{"formula": "PdNiCu₄", "case": "film with its surfaces parallel to the (110) planes, ~9 Å thick, outermost Cu replaced by Au", "xc": "r2SCAN", "WF [eV]": 5.20}
{"formula": "YCdGa", "sg": "Cmcm", "xc": "PET-OMat-S (machine-learned potential)", "volume [Å^3/atom]": 22.7}
{"formula": "Nb₄SiC₂", "sg": "Cmcm", "case": "Sb atom occupying a Si lattice site, sublattice concentration 1/6", "xc": "r2SCAN", "density of states N(E) averaged over approximately E_F ± 0.4 eV [states/eV per atom]": 0.413}
{"formula": "ZrMoN₂", "sg": "P6̄m2", "case": "neutral N vacancy (next to 2 Mo and 3 Zr), 32-atom supercell, referenced to the pure elements", "xc": "r2SCAN", "formation energy [eV]": 1.98}
{"formula": "VW₃B₈", "sg": "P6/mmm", "xc": "r2SCAN", "volume [Å^3/atom]": 8.5}
{"formula": "ZrTeS₄", "sg": "P2/m", "case": "2D sheet, 3 monolayers", "xc": "HSE06+D3", "CBM depth below vacuum [eV]": 4.60}
{"formula": "α2-trititanium aluminide", "case": "As atom occupying a Ti lattice site, sublattice concentration 1/18", "xc": "r2SCAN", "unit-cell parameter a [angstrom]": 5.764, "unit-cell edge length c [angstrom]": 4.617, "mean distance between the dopant and its 12 nearest neighbours [angstrom]": 2.849, "volume change per atom [%]": -0.654}
{"formula": "Ti₃Co₂RuSi₃", "sg": "Amm2", "xc": "r2SCAN", "density [g/cc]": 6.229, "mean nearest-neighbor separation [angstrom]": 2.408, "unit-cell parameter a [angstrom]": 3.673, "b [angstrom]": 10.45, "unit-cell edge length c [angstrom]": 6.208, "average distance d_avg from Co to the 12 nearest atoms [angstrom]": 2.641}